Calculations on the reaction Al(N(CH3)2)(Me-amd)* → Al(Me-amd)* + N(CH3)2* on Al-terminated NiAl(100) (Me-amd: N,N'-dimethylacetamidinate) with harmonic transition-state theory on rev-vdW-DF2 (remark: this method missed its lab check on barriers) yield a log10 of the forward rate constant in s⁻¹ at 200 °C of 4.5, a log10 of the forward rate constant in s⁻¹ at 300 °C of 6.1, a log10 of the forward rate constant in s⁻¹ at 400 °C of 7.3 and a log10 of the reverse rate coefficient in s⁻¹ per surface site at 300 °C, for unit coverages of the reacting species of 3.2.
With harmonic transition-state theory on r2SCAN+rVV10//rev-vdW-DF2, we obtain for the surface reaction Ru(C₂H₅)Cl(CO)₃(ads) + H(ads) → RuCl(CO)₃(ads) + C₂H₆(ads) on Al/Ru-terminated RuAl(110) (remark: the same calculation in rev-vdW-DF2 missed its lab check on barriers; the energy of spin polarization is rev-vdW-DF2's; may be too high, as its change with spin is borrowed; the slab's lower magnetic state isn't used) a log10 of the reverse rate coefficient in s⁻¹ per surface site at 300 °C, for unit coverages of the reacting species of -5.1.
With r2SCAN+rVV10, we obtain for La-substituted tetragonal HfO₂ (P42/nmc) at 12.5% of cation sites with compensating vacancies at 3.12% of O sites, in a planar dopant arrangement filling adjacent cation planes in turn normal to the a axis of the polar phase (relaxed lattice, Hf₂₈La₄O₆₂ simulation cell) (remark: the tetragonal cell is distorted, and is tetragonal only on average) a volumetric mass density of 9.926 g cm⁻³ and an effective polar phonon frequency of 219 cm^-1.
Calculations on the second transition state in the aqueous oxidation of the Si-Si bond of Si(SiH3)2F-SiH3 (a cluster model of silicon) by H2O2 with F⁻ (3 further explicit waters, etchant at 1 mol/L, its parts already together, multistep oxidation; at this point: Si-O forms, Si-Si breaks, O-O breaks and 2 H transfers) with B3LYP-D4/C-PCM yield a Si-Si bond distance (bond to the leaving group) of 2.473 Å and a modulus of the imaginary frequency ωi of 388 cm^-1.
With DD-RSH-CAM, we obtain for magnesium on the lanthanum site (Mg(La)) in cubic lanthanum sesquioxide in Ia3̄, #206 (at the 8a Wyckoff position with 6 O nearest neighbours, average distance 2.45 Å) (remark: this charge state isn't settled) a d_min(Mg–O), q = +3 of 1.96 Å and a Mg dopant offset from the lattice site at q = +3 of 0.75 Å.
Calculations on the aqueous conversion of [Mn(C2H8N2)2(H2O)2]²⁺ (octahedral, sextet, ligand bound by 4 amine N) to [Mn(C2H8N2)2(H2O)]²⁺ (trigonal bipyramidal, sextet, ligand bound by 4 amine N) (balanced by liquid water; ligand, in any protonation state: ethylenediamine) with PBE0-D3(BJ)/SMD//B3LYP-D4 with no outer waters (remark: not checked against measurements) yield a ΔG°(25 °C) of 5.6 kJ/mol.
With r2SCAN+rVV10, we obtain for the removal of one surface atom as HfF4(g) on fluorinated monoclinic HfO₂(001), with 7.6 bridging F per nm², after replacing 2.8 O per nm² by 2 F each (cell area 1.05 nm²) (remark: not checked against measurements; a rebuilt layer, which a real surface needn't reach; an upper bound; the starting surface has a lower form) an energy cost of removal at the easiest site found, with any ligands abstracted from the surface of 5.04 eV.
Calculations on rs-AlN with 12.5 cation% Mg and 4.17 cation% W (relaxed lattice parameters and positions (zero stress), one Al₄₀Mg₆W₂N₄₈ SQS, no configurational averaging) with DFT-LDA (remark: the same calculation in r2SCAN+rVV10 missed its lab check) yield an energy relative to the wurtzite phase of 78.1 meV per formula unit.
Calculations on the ligand transfer O* + COF2 → O-COF* + F*, which hands F to a top Al atom (originally bonded to 3 O) on bare amorphous Al2O3 (1.11 nm² cell) with RPBE//r2SCAN+rVV10 (remark: not checked against measurements; a higher saddle may lie on the way; one patch of a glass that a learned potential made; the saddle covers only a later part of the step; the saddle covers only part of the step) yield a backward reaction barrier of 1.13 eV.
Calculations on the palladium interstitial (Pdᵢ) in tungsten monocarbide in P6̄m2, #187 with optB86b-vdW on r2SCAN geometries (remark: not checked against measurements) yield a heat of solution of Pd from bulk palladium of 11.29 eV.
Calculations on P42/nmc tetragonal Hf₀.₅Zr₀.₅O₂, Sr on 3.12% of cation sites, compensating O vacancies on 1.56% of O sites (film constrained in plane to the (001) net of the polar phase, biaxially strained by -3%, own lowest-energy orientation, alloy modeled by one Zr₁₆Hf₁₅SrO₆₃ SQS) with HSE06 on r2SCAN+rVV10 geometries (remark: the same calculation in r2SCAN+rVV10 missed its lab check) yield an energy relative to the polar orthorhombic Pca2_1 film of 7.9 meV per formula unit.
Calculations on an Al atom (bonded to 5 O at 1.75 to 2.08 Å; bonded to the added O; 2.1 Å into the amorphous Al2O3 from the interface) at interstitial O (charge -2; 0.3 Å into the amorphous Al2O3 from the interface) in a stack of non-crystalline Al₂O₃ layer over a non-crystalline InGaZn₄O₇ underlayer with HSE06 ΔSCF (remark: atoms' shifts narrowly missed their lab check; one small model of the interface; includes a wider rearrangement of the stack; atoms move off their sites; the frozen core made Al's shifts 12% off in test molecules) yield an Al 2p core-level shift (CLS) referenced to the same atom in the defect-free cell of -1.46 eV.
With RPBE-D3//r2SCAN+rVV10, we obtain for C2H6 adsorbed on fluorinated rutile SnO2(110), with 4.7 terminal F and 4.7 bridging F per nm² (coverage 0.78 per nm², intact) (remark: not checked against measurements; depends on the slab's thickness) an adsorption energy E_ads (negative = exothermic) of -0.19 eV.
With DFT (r2SCAN), we obtain for the fluorine interstitial complexed with calcium on the gallium site (Fᵢ–Ca(Ga)) in alpha-gallium mononitride (charge -2, Cs symmetry, local vibrational mode: the 2nd highest of 8 found about its light atoms, mostly of atoms other than the defect's F) (remark: further local modes may be missing) a fraction of the mode's kinetic energy on one N atom 2.40 Å from the defect F atom of 0.28, a kinetic energy distribution (KED) fraction for the more strongly contributing of 2 N atoms located 2.33 Å from the defect F of 0.27, a mode kinetic energy fraction on N at 2.33 Å from the defect F atom (lower value of 2 such neighbors) of 0.26 and a proportion of the vibrational mode's kinetic energy localised on the fluorine of the defect of 0.06.
Calculations on an O atom (of a hydroxyl; neighbours Ga at 2.06 Å (which has 6 O), Zn at 2.07 Å (4 O), Ga at 2.25 Å (5 O); H at 0.971 Å; 0.97 Å from the defect) at interstitial H (charge +1; as a hydroxyl; nearest metals Ga at 2.3 Å, Zn at 2.3 Å, Ga at 2.6 Å, Ga at 2.7 Å and Ga at 2.8 Å) in amorphous Ga-Zn oxide (Ga:Zn = 5:1) with HSE06 ΔSCF on r2SCAN geometries (remark: a learned potential made the glass; includes a lasting rearrangement of the glass; without the cell's charged background, about 0.2 eV higher per unit of positive charge) yield an O 1s chemical shift in binding energy, referenced to the average of all O sites in the defect-free film of 1.13 eV.
Calculations on nitrogen substituting for oxygen in amorphous gallium zinc oxide with Ga:Zn = 2:1 (at an O position whose bonds measured 1.80 and 1.84 Å to Ga and 2.13 Å to Zn before the defect was introduced) with HISS (remark: a learned potential made the glass; not checked against measurements, and a related check on crystals missed; a single hole may be bound too weakly; one site in one model; includes a lasting rearrangement of the glass) yield an effective electron correlation energy (U) of 0.31 eV.
Calculations on an O atom (bonded to 1 Ga and 2 Zn; 3.59 Å from the defect) at an O vacancy holding one H (charge -1; as H on metal; the missing O was bonded to 4 Zn; nearest metals Zn at 1.6 Å, Zn at 1.8 Å, Zn at 2.1 Å, Zn at 2.3 Å and Zn at 3.1 Å) in amorphous GaZnO_x (Ga/Zn = 1/5) with DFT (r2SCAN) (remark: not checked against measurements; a learned potential made the glass; it may ionize in a larger cell; metals trap two of the electrons, and in HSE06 such forms are almost never as stable as charge +1; without the cell's charged background, about 0.2 eV higher per unit of positive charge; with the core hole its sign may differ) yield an initial-state oxygen 1s core-electron binding energy minus its mean value in the film without defects of -0.11 eV and a ΔEB(O 1s, initial state) with respect to the same site in the defect-free cell of 0.13 eV.
Calculations on a single Ni adatom on Al(111) under 1.5% of biaxial compression with transition-state theory on PBEsol with r2SCAN+rVV10's prefactor (remark: not checked against measurements) yield a single-path hopping rate in the most favorable direction at 25 °C of 1.1e+11 s⁻¹.
With HSE06 on r2SCAN+rVV10 geometries, we obtain for In-doped wurtzite GaN with In on 16.7% of cation sites ((0001) film, εxx = εyy = -3%, single SQS cell (Ga₄₀In₈N₄₈), lowest unconstrained switching pathway found, 48 f.u. switched) (remark: not checked against measurements) a polarization reversal barrier of 124.4 meV per formula unit.
Calculations on the gas-phase reaction ScCl₂F + HF → ScClF₂ + HCl with ωB97X-D3(BJ) yield a length of the newly formed Sc–F bond in the first product of 1.83 Å, a Mayer bond order (MBO) of the newly formed Sc–F bond in the first product of 0.92, a Hirshfeld atomic charge of scandium in product 1 of 0.90 e, a distance between the newly bonded H and Cl atoms in the second product of 1.28 Å and a H–Cl Mayer bond order in the second product (new bond) of 0.99.
With PBEsol on rescaled r2SCAN geometries, we obtain for an isolated [110] nanowire with a diameter of 0.46 nm, made of Al-Sc compound Al₂Sc in Fd3̄m, #227 (5-atom Al₃Sc₂ repeat unit, axial transport at 300 K) (remark: not checked against measurements) a ballistic conductance at E − EF = -0.2 eV of 1.55 G₀, a ballistic conductance at E − EF = -0.1 eV of 1.16 G₀, a ballistic conductance at E − EF = +0.1 eV of 1.33 G₀ and a ballistic conductance at E − EF = +0.2 eV of 1.36 G₀.
Calculations on Pd on Ga's site in zinc-blende GaP in F-43m (net spin 1 μB at charge -2 and 0 μB at charge -3) with hybrid DFT (HSE06) (remark: such barriers missed their lab check, and real ones can be far lower) yield a classical electron-capture energy barrier from the crossing of the configuration-coordinate curves, initial charge -2 of 0.01 eV and a ΔEb for e⁻ capture (Marcus), initial charge state -2 of 0.01 eV.
With DFT (PBEsol), we obtain for the band of the skeletal bend at C bonded to Co, O and three Rh (mixed with the antisymmetric Co-C stretch of CH bonded to two C and Co; antisymmetric Rh-C stretch of C bonded to Co, O and three Rh; one mode per cell) at the reacting site after the step CoCp(CO)2 → Co(C5H5)(CO)* + CO* on clean Rh(111) surface (simulation cell of 1.0 nm²) (remark: such values missed their lab check in r2SCAN+rVV10; the product may have lower forms) a harmonic normal-mode frequency of 372 cm^-1.
With ωB97X-D3(BJ), we obtain for gaseous Sb(OH)(OiPr)2 (name: hydroxodiisopropoxoantimony) a q_Hirshfeld(Sb) of 0.59 e, an OH group charge (Hirshfeld) of -0.20 e, a least positive Hirshfeld charge on one isopropoxo ligand of -0.20 e and a most positive Hirshfeld charge on one isopropoxo ligand of -0.19 e.
With rev-vdW-DF2, we obtain for an ordered monolayer of the carboxylic acid C19H38O2 (R-COOH → RCOO* + ½ H2, R = octadecyl) on bare Pd(111) surface (coverage 5.09 molecules nm⁻², 1 per surface cell) (remark: r2SCAN+rVV10's magnetism here may be an artefact) a tail gauche bond count of 0 per cell, a mean number of adsorbate–substrate bonds of 2 per molecule and an avg. bond length, adsorbate O to substrate Pd of 2.09 Å.
Calculations on the band of the rock of CH3 bonded to Si (mixed with the antisymmetric Si-C stretch of CH3 bonded to Si; the lower in wavenumber of 2 such; 2 modes per cell) at the reacting site after the step O-H* + SiMe3(NMe2) → O-SiMe3* + HNMe2 on hydroxylated monoclinic ZrO2(-111), with 4.5 bridging OH per nm² (1.3 nm² cell) with rev-vdW-DF2 (remark: such values missed their lab check in r2SCAN+rVV10; the product may have lower forms) yield an intensity-weighted average harmonic wavenumber of 742 cm^-1.
Calculations on 2H-WS₂ (P63/mmc) with a substitutional Te_S density of 3.7×10²⁰ cm⁻³ (1% of the S sublattice) (bulk layered structure, periodically repeated neutral impurities, r2SCAN+rVV10 lattice of the pure host, spin-orbit coupling not included) with LAK on r2SCAN+rVV10 geometries (remark: not checked against measurements) yield a valence-band shift ΔEv relative to the undoped crystal, aligned at the host cores of 0.003 eV, a band-unfolding weight of the VBM state of 100 %, a tellurium character of the valence band edge of 0.4 %, a shift of the conduction band minimum on doping, referenced to the host atomic cores of -0.013 eV, a Bloch spectral weight of the CB edge of 98 % and a Te contribution to the conduction band minimum of 0.8 %.
With G0W0@ωB97X-D3(BJ)//ωB97X-D3(BJ), we obtain for gaseous Zr(NCO)4 (name: tetrakis(isocyanato)zirconium) (remark: not checked against measurements) an EB of occupied level 7 (numbered from the HOMO, degenerate levels grouped) of 18.0 eV, an EB of occupied level 8 (numbered from the HOMO, degenerate levels grouped) of 28.8 eV, an EB of occupied level 9 (numbered from the HOMO, degenerate levels grouped) of 34.3 eV and an EB of occupied level 10 (numbered from the HOMO, degenerate levels grouped) of 38.8 eV.
Calculations on O_i near the a-Al₂O₃/bixbyite In₂O₃(001) interface (charge-dependent bonding (0: 2 Al + 1 O, -2: 3 Al), 5.0 Å within a-Al₂O₃ from interface 1) with hybrid DFT (HSE06) (remark: one site in one model; a metastable level; its depth differs with its charge; this method missed its lab check; includes rebonding) yield a ΔQ between the relaxed geometries of charge states -1 and -2 of 19.4 amu^½ Å.
With RPBE + harmonic transition-state theory on rescaled rev-vdW-DF2 geometries and vibrations, we obtain for H penetration into Cu(100) (adsorbed hydrogen at 15.4 atoms/nm² (9 per cell), the least strongly bound atom going from its preferred site ≤2.15 Å deep on to the preferred site 2.15–4.3 Å deep, co-adsorbates left on the surface, classical hopping without tunneling) (remark: not checked against measurements; a host atom moved far off its site; metastable, as a structure with another adatom moved lies lower; the saddle leads to a state with another adatom moved) a log₁₀(k/s⁻¹) at 200 °C of 5.0, a log₁₀(k/s⁻¹) at 300 °C of 6.4 and a log₁₀(k/s⁻¹) at 400 °C of 7.3.
With r2SCAN+rVV10, we obtain for an N atom (bonded to 2 C and Si, and to Ti of the surface; one of 2 alike) of intact adsorbed SiH(NMe2)3 on pristine (101) facet of anatase TiO₂ (adsorbed at an areal density of 0.86/nm²) (remark: at best metastable, as a reacted form is lower) a r(N-C) of 1.49 Å, a r(N-Si) of 1.81 Å, a N–Ti bond length to the surface of 2.39 Å and a vertical distance above the highest heavy atom of the adsorbate-free surface of 1.7 Å.
Calculations on interstitial O in amorphous In-Ga-Zn-O with an In:Ga:Zn atomic ratio of 2:3:1 (site whose q = 0 relaxed structure is a peroxide, cation distances 1.97 Å (Ga), 2.33 Å (In) and 2.57 Å (In) for one O, 2.28 and 2.43 Å (both In) for the other, n-type limit with EF at the CBM, ½O₂ reservoir) with hybrid DFT (HSE06) (remark: a learned potential made the glass; not checked against measurements, and a related check on crystals missed; one site in one model) yield a formation energy in charge state 0 of 0.92 eV and a formation energy in charge state -2 of -1.47 eV.